DFT (r2SCAN) run on sapphire (Al₂O₃), pair made of chlorine incorporated on the oxygen sublattice and fluorine incorporated on the oxygen sublattice (ClO–FO), q = 0 (remark: such values missed their lab check, which had only other elements) finished: initial-state Al 2p binding-energy shift from the perfect crystal (one atom 3.4 Å from the defect's centre) = -0.36 eV, initial-state Al 2p binding-energy shift from the perfect crystal (one atom 3.8 Å from the defect's centre) = 0.28 eV